NbRuNiAl (I4̄m2, #119) by r2SCAN+rVV10 → DOS near EF (about ±0.2 eV) 0.604 states/eV per atom, mean Fermi velocity ⟨vF⟩ 2.496 10⁵ m/s
Ti₂InN, (112̄0) surface slab, about 9 Å thick, orientation given in the ordered crystal's axes, with gallium in place of the outermost indium by DFT (PBEsol) → DOS near EF (about ±0.2 eV) 0.591 states/eV per atom
LaPdNiGe2 (P4/nmm), (100) surface, 6.3 Å film by optB86b-vdW → DOS near EF (about ±0.2 eV) 0.780 states/eV per atom
MoCo₈ (I4/mmm, #139), (0 0 1) surface, film 3.5 angstroms in thickness by r2SCAN meta-GGA (remark: doubtful: the cell isn't fully relaxed) → DOS near EF (about ±0.2 eV) 0.890 states/eV per atom, spin polarization near EF -8.01 %, maximum local spin moment 1.973 μ_B
CaMg5Sn6 (C2/m), (010) surface, 7.2 Å film by rev-vdW-DF2 → DOS near EF (about ±0.2 eV) 0.514 states/eV per atom
Ta₅Mo₂ (C2/m, #12), (0 0 1) surface, film 7.2 angstroms in thickness by r2SCAN meta-GGA → DOS near EF (about ±0.2 eV) 1.021 states/eV per atom
Ba₂CuZn (P6₃/mmc, #194), (101̄0) surface, film 7.7 angstroms in thickness by r2SCAN meta-GGA (remark: doubtful: the k-mesh, or the interpolation on it, may be too coarse) → DOS near EF (about ±0.2 eV) 0.918 states/eV per atom
ordered Zr₀.₂₅Ti₀.₇₅Te₂ (R3̄m, #166), nanosheet, 1 layer thick by r2SCAN meta-GGA (remark: doubtful) → DOS near EF (about ±0.2 eV) 0.291 states/eV per atom
IrInO4 (P2/c), (001) surface, 10.6 Å film by DFT (PBEsol) → DOS near EF (about ±0.2 eV) 0.713 states/eV per atom
hcp Co, (0001) surface, film 6.0 angstroms in thickness by HSE06 hybrid DFT (remark: doubtful: the cells may be in different spin or electronic states, so their differences needn't come from the stated change) → DOS near EF (about ±0.2 eV) 0.370 states/eV per atom, spin polarization near EF -41.06 %, maximum local spin moment 2.036 μ_B
VW₂GeSi₅ (Fmm2, #42), (1 0 0) surface, film 6.8 angstroms in thickness by HISS → DOS near EF (about ±0.2 eV) 0.205 states/eV per atom, spin polarization near EF -52.74 %, maximum local spin moment 2.164 μ_B
BaFe₂Si₂ (I4/mmm, #139), (1 0 1) surface, film 3.8 angstroms in thickness by r2SCAN meta-GGA → DOS near EF (about ±0.2 eV) 0.489 states/eV per atom, maximum local spin moment 2.385 μ_B
Sr₂PtIn₆ (P3̄m1, #164) by HSEsol → DOS near EF (about ±0.2 eV) 0.453 states/eV per atom
BaPd₂Ga (P6₃/mmc, #194) by mBEEF → DOS near EF (about ±0.2 eV) 0.455 states/eV per atom
Sc4Te4Se (C2/m), (110) surface, 7.5 Å film by r2SCAN meta-GGA → DOS near EF (about ±0.2 eV) 0.650 states/eV per atom
Mg₂InBi (Pmmn, #59), (0 0 1) surface, film 10.5 angstroms in thickness by DFT-LDA (remark: doubtful) → DOS near EF (about ±0.2 eV) 0.412 states/eV per atom
CrRu₅Si₄ (P4/mmm, #123), (1 1 0) surface, film 8.2 angstroms in thickness by HSE06 hybrid DFT (remark: not the ground state) → DOS near EF (about ±0.2 eV) 0.276 states/eV per atom, spin polarization near EF 19.78 %, maximum local spin moment 3.442 μ_B
TaPt (P4/mmm), (101) surface, 4.6 Å film by r2SCAN meta-GGA (remark: doubtful) → DOS near EF (about ±0.2 eV) 0.917 states/eV per atom
MgSc₅Se₆ (C2/m, #12), (0 1 0) surface, film 11.5 angstroms in thickness by GAM → DOS near EF (about ±0.2 eV) 0.620 states/eV per atom
TiPt (P4/mmm, #123) by r2SCAN+SOC → DOS near EF (about ±0.2 eV) 1.016 states/eV per atom, mean Fermi velocity ⟨vF⟩ 4.036 10⁵ m/s
CrRh₂ (Cmcm, #63), (0 1 0) surface, film 6.8 angstroms in thickness by HSE06 hybrid DFT → DOS near EF (about ±0.2 eV) 0.950 states/eV per atom
AgCuGa₄ (P4/mmm, #123), (1 0 1) surface, film 13.7 angstroms in thickness by DFT (PBEsol) → DOS near EF (about ±0.2 eV) 0.351 states/eV per atom
Pd₅Au₂Sb (I4/mmm, #139) by HSE06 hybrid DFT → DOS near EF (about ±0.2 eV) 0.319 states/eV per atom
oP10-CrB₄, (0 0 1) surface, film 4.2 angstroms in thickness by r2SCAN+rVV10 → DOS near EF (about ±0.2 eV) 0.218 states/eV per atom, spin polarization near EF -16.64 %, maximum local spin moment 1.775 μ_B